Simulation summary

We ran LAK on r2SCAN geometries on an O atom (bonded to 2 In and 2 Zn; 2.95 Å from the defect) at an O vacancy with two H 4.3 Å away (charge 0; as two H on metals; the missing O was bonded to 4 In; the metals nearest to the vacant site are In at 2.2 Å, In at 2.7 Å, In at 2.7 Å, In at 2.9 Å and Zn at 3.0 Å) in amorphous In-Zn oxide (In:Zn = 1:2) (remark: such values missed their lab check; a learned potential made the glass; includes a lasting rearrangement of the glass; the sign means little, as η is near 1) and found that its ¹⁷O C_Q is -2.34 MHz. We ran LAK on r2SCAN geometries on an O atom (bonded to 2 In and 2 Ga at 1.85 to 2.34 Å) in amorphous ternary oxide containing indium and gallium in a mole ratio of 1 to 2 (defect-free, quenched sample 6) (remark: such values missed their lab check; a learned potential made the glass) and found that its ¹⁷O C_Q is 2.73 MHz. We ran r2SCAN on an O atom (bonded to 4 Zn; 2.71 Å from the defect) at interstitial H (charge -1; as H on metal; nearest metals Zn at 1.6 Å, Zn at 1.6 Å, Zn at 2.8 Å, Zn at 2.9 Å and Zn at 3.2 Å) in amorphous Ga-Zn oxide (Ga:Zn = 1:5) (remark: such values missed their lab check; a learned potential made the glass; usually not the lowest form at this charge; includes a lasting rearrangement of the glass; the sign means little, as η is near 1) and found that its ¹⁷O C_Q is 1.56 MHz and its EFG asymmetry parameter η is 0.93. We ran LAK on r2SCAN geometries on an O atom (bonded to 1 In and 2 Ga at 1.83 to 2.24 Å) in amorphous mixed oxide of indium, gallium and zinc in the atomic proportions 3:2:1 (defect-free, quenched sample 8) (remark: such values missed their lab check; a learned potential made the glass) and found that its ¹⁷O C_Q is 4.35 MHz. We ran r2SCAN with semicore states on an O atom (bonded to 2 In and 1 Ga at 1.82 to 2.26 Å) in amorphous ternary oxide containing indium and gallium in a mole ratio of 3 to 1 (defect-free, quenched sample 6) (remark: such values missed their lab check; a learned potential made the glass) and found that its ¹⁷O C_Q is 4.95 MHz. When an O atom (bonded to 4 In; 3.18 Å from the defect) at an O vacancy holding one H (charge +1; as H on metal; the missing O was bonded to 4 In; nearest metals In at 2.2 Å, In at 2.3 Å, In at 2.3 Å, In at 2.6 Å and In at 3.9 Å) in amorphous In2O3 is calculated with LAK on r2SCAN geometries (remark: such values missed their lab check; a learned potential made the glass; the sign means little, as η is near 1), the ¹⁷O C_Q is -2.87 MHz. When an O atom (bonded to 2 Ga at 1.80 to 1.83 Å) in amorphous Ga-Zn oxide (Ga:Zn = 2:1) (defect-free, quenched sample 6) is calculated with r2SCAN with semicore states (remark: such values missed their lab check; a learned potential made the glass), the ¹⁷O C_Q is -5.26 MHz. When an O atom (bonded to 2 Ga and 1 Zn; 2.85 Å from the defect) at an O vacancy holding two H (charge 0; as two H on metals; the missing O was bonded to 3 Ga; nearest metals Ga at 1.7 Å, Ga at 1.9 Å, Ga at 2.0 Å, Ga at 3.2 Å and Zn at 3.2 Å) in amorphous ternary oxide containing gallium and zinc in a mole ratio of 5 to 1 is calculated with r2SCAN (remark: such values missed their lab check; a learned potential made the glass; includes a lasting rearrangement of the glass; the sign means little, as η is near 1), the ¹⁷O C_Q is -4.28 MHz and the EFG asymmetry parameter η is 1. When an O atom (bonded to 2 In and 1 Ga; 2.98 Å from the defect) at an O vacancy (charge 0; the missing O was bonded to 1 In and 2 Ga; nearest metals Ga at 1.3 Å, Ga at 1.4 Å, In at 2.6 Å, Ga at 3.3 Å and In at 3.7 Å) in amorphous ternary oxide containing indium and gallium in a mole ratio of 1 to 5 is calculated with r2SCAN (remark: such values missed their lab check; a learned potential made the glass), the ¹⁷O C_Q is 4.78 MHz and the EFG asymmetry parameter η is 0.52. When an O atom (bonded to 2 In and 2 Ga; 2.77 Å from the defect) at an O vacancy (charge +2; the missing O was bonded to 1 In and 2 Ga; nearest metals Ga at 2.4 Å, In at 2.5 Å, Ga at 3.4 Å, In at 3.4 Å and Ga at 3.4 Å) in amorphous In-Ga-Zn oxide (In:Ga:Zn = 2:3:1) is calculated with HSE06 on r2SCAN geometries (remark: such values missed their lab check; a learned potential made the glass; includes a lasting rearrangement of the glass; the sign means little, as η is near 1), the ¹⁷O C_Q is 2.70 MHz. When an O atom (bonded to 1 In and 3 Zn; 3.11 Å from the defect) at an O vacancy holding one H (charge +1; as H on metal; the missing O was bonded to 4 Zn; nearest metals Zn at 1.9 Å, Zn at 1.9 Å, Zn at 2.1 Å, Zn at 2.6 Å and Zn at 3.2 Å) in amorphous ternary oxide containing indium and zinc in a mole ratio of 1 to 5 is calculated with LAK on r2SCAN geometries (remark: such values missed their lab check; a learned potential made the glass; the sign means little, as η is near 1), the ¹⁷O C_Q is -1.99 MHz. We ran LAK on r2SCAN geometries on an O atom (bonded to 3 In at 2.08 to 2.12 Å) in amorphous ternary oxide containing indium and zinc in a mole ratio of 1 to 1 (defect-free, quenched sample 5) (remark: such values missed their lab check; a learned potential made the glass) and found that its ¹⁷O C_Q is 5.79 MHz. When an O atom (bonded to 2 In and 1 Zn at 1.89 to 2.10 Å) in amorphous mixed oxide of indium, gallium and zinc in the atomic proportions 2:1:3 (defect-free, quenched sample 7) is calculated with r2SCAN with semicore states (remark: such values missed their lab check; a learned potential made the glass), the ¹⁷O C_Q is 4.52 MHz. We ran HSE06 on r2SCAN geometries on an O atom (bonded to 2 In and 2 Zn; 2.78 Å from the defect) at an O vacancy holding one H (charge -1; as H on metal; the missing O was bonded to 1 In and 3 Zn; nearest metals Zn at 1.7 Å, In at 1.8 Å, Zn at 2.2 Å, Zn at 2.5 Å and Zn at 3.5 Å) in amorphous mixed oxide of indium, gallium and zinc in the atomic proportions 1:1:2 (remark: such values missed their lab check; a learned potential made the glass; it may ionize in a larger cell; metals trap two of the electrons, and in HSE06 such forms are almost never as stable as charge +1) and found that its ¹⁷O C_Q is -3.03 MHz. We ran LAK on r2SCAN geometries on an O atom (bonded to 3 Ga; 2.87 Å from the defect) at an O vacancy holding one H (charge -1; as H on metal; the missing O was bonded to 1 In and 2 Ga; nearest metals Ga at 1.9 Å, In at 2.0 Å, Ga at 2.5 Å, Zn at 2.7 Å and In at 3.1 Å) in amorphous mixed oxide of indium, gallium and zinc in the atomic proportions 1:2:1 (remark: such values missed their lab check; a learned potential made the glass; metals trap two of the electrons, and in HSE06 such forms are almost never as stable as charge +1; includes a lasting rearrangement of the glass) and found that its ¹⁷O C_Q is 4.89 MHz. We ran LAK on r2SCAN geometries on an O atom (bonded to 4 In; 3.79 Å from the defect) at interstitial H (charge -1; as a hydroxyl; nearest metals Ga at 2.4 Å, In at 2.6 Å, In at 2.7 Å, In at 2.7 Å and In at 3.2 Å) in amorphous mixed oxide of indium, gallium and zinc in the atomic proportions 10:1:1 (remark: such values missed their lab check; a learned potential made the glass; metals trap two of the electrons, and in HSE06 such forms are almost never as stable as charge +1; includes a lasting rearrangement of the glass) and found that its ¹⁷O C_Q is 1.25 MHz. When an O atom (bonded to 1 In and 3 Zn; 3.52 Å from the defect) at an O vacancy with one H 3.7 Å away (charge -1; as H on metal; the missing O was bonded to 1 In and 2 Zn; the metals nearest to the vacant site are Zn at 1.7 Å, In at 1.8 Å, Zn at 1.8 Å, Zn at 3.0 Å and In at 3.4 Å) in amorphous In-Zn oxide (In:Zn = 2:1) is calculated with LAK on r2SCAN geometries (remark: such values missed their lab check; a learned potential made the glass; it may ionize in a larger cell; metals trap two of the electrons, and in HSE06 such forms are almost never as stable as charge +1), the ¹⁷O C_Q is -2.68 MHz. We ran r2SCAN with semicore states on an O atom (bonded to 2 In and 2 Zn at 1.96 to 2.25 Å) in amorphous mixed oxide of indium, gallium and zinc in the atomic proportions 2:1:2 (defect-free, quenched sample 7) (remark: such values missed their lab check; a learned potential made the glass) and found that its ¹⁷O C_Q is 1.37 MHz. When an O atom (bonded to 1 Ga and 2 Zn; 3.36 Å from the defect) at interstitial H (charge +1; as a hydroxyl; nearest metals Ga at 2.4 Å, Zn at 2.6 Å, Ga at 3.2 Å, Zn at 3.4 Å and Zn at 3.6 Å) in amorphous Ga-Zn oxide (Ga:Zn = 1:1) is calculated with HSE06 on r2SCAN geometries (remark: such values missed their lab check; a learned potential made the glass; includes a lasting rearrangement of the glass), the ¹⁷O C_Q is 4.57 MHz. We ran r2SCAN on an O atom (bonded to 1 In and 2 Ga; 3.25 Å from the defect) at an O vacancy holding one H (charge +1; as H on metal; the missing O was bonded to 2 In and 1 Ga; nearest metals Ga at 1.7 Å, In at 2.2 Å, In at 2.3 Å, In at 3.6 Å and In at 3.7 Å) in amorphous ternary oxide containing indium and gallium in a mole ratio of 1 to 1 (remark: such values missed their lab check; a learned potential made the glass) and found that its ¹⁷O C_Q is 5.03 MHz and its EFG asymmetry parameter η is 0.46. When an O atom (bonded to 2 In and 2 Zn; 2.98 Å from the defect) at an O vacancy (charge +2; the missing O was bonded to 2 In and 2 Zn; nearest metals Zn at 2.2 Å, In at 2.5 Å, Zn at 2.6 Å, In at 2.7 Å and Zn at 3.6 Å) in amorphous In-Ga-Zn oxide (In:Ga:Zn = 3:1:1) is calculated with HSE06 on r2SCAN geometries (remark: such values missed their lab check; a learned potential made the glass), the ¹⁷O C_Q is 3.49 MHz. We ran HSE06 on r2SCAN geometries on an O atom (bonded to 4 In; 3.51 Å from the defect) at interstitial H (charge -1; as H on metal; nearest metals In at 1.9 Å, In at 1.9 Å, In at 3.2 Å, In at 3.2 Å and In at 3.5 Å) in amorphous ternary oxide containing indium and zinc in a mole ratio of 5 to 1 (remark: such values missed their lab check; a learned potential made the glass; usually not the lowest form at this charge; includes a lasting rearrangement of the glass; the sign means little, as η is near 1) and found that its ¹⁷O C_Q is 2.64 MHz. We ran r2SCAN on an O atom (bonded to 3 Ga; 3.80 Å from the defect) at an O vacancy (charge 0; the missing O was bonded to 1 In and 3 Ga; nearest metals Ga at 1.5 Å, Ga at 2.0 Å, Ga at 2.4 Å, In at 2.5 Å and Ga at 3.2 Å) in amorphous In-Ga-Zn oxide (In:Ga:Zn = 1:4:1) (remark: such values missed their lab check; a learned potential made the glass) and found that its ¹⁷O C_Q is 4.40 MHz and its EFG asymmetry parameter η is 0.83. We ran r2SCAN on an O atom (bonded to 1 In and 3 Zn; 3.92 Å from the defect) at an O vacancy holding two H (charge 0; as two H on metals; the missing O was bonded to 1 In and 2 Zn; nearest metals Zn at 1.9 Å, In at 2.1 Å, Zn at 2.1 Å, Zn at 2.8 Å and Zn at 3.0 Å) in amorphous mixed oxide of indium, gallium and zinc in the atomic proportions 5:1:6 (remark: such values missed their lab check; a learned potential made the glass; includes a lasting rearrangement of the glass) and found that its ¹⁷O C_Q is -1.98 MHz and its EFG asymmetry parameter η is 0.75.